* thermal atomic layer deposition of rhodium on Rh(211) from alternating pulses of Rh(EtCp)(cod) and NH3, doses: 10 Pa for 2 s then 100 Pa for 10 s, with 5 s purges, cod: 1,5-cyclooctadiene: a mean-field microkinetic model on optB88-vdW//rev-vdW-DF2 (worse than guessing on published processes) (remark: this model missed its lab check; every site acts as a step edge in the model; the precursor already loosens a ligand as it lands; the model has no sink for the precursor's carbon, so any that stays limits growth; self-limited growth) net Rh growth per cycle (400 °C) 1.1 atoms/nm²